[r²SCAN] diamond cubic Si in Fd-3m, C on Si's site next to Sn on Si's site, charge 0, C3v symmetry: mean bond length d_C–Si from the defect C to its 3 nearest Si atoms (64-atom host supercell, 1×1×1 k-mesh) = 1.989 Å, net μ_spin = 0 Bohr magnetons
[RPBE at r2SCAN's lattice] α-quartz silica, carbon-potassium pair (C_O–K_i), C1 geometry, q = -1: ⟨d(C–Si)⟩ over 3 Si neighbors of the defect C = 1.761 Å